DFT results

[r2SCAN+U] CaTi2O4-type iron(II) chromite: magnetic moment per atom = 0.00 μB/atom; vs experiment: FeCr2O4 (phase not stated): saturation moment per atom = 0.12 μB (4.2 K, measured at 10 kOe)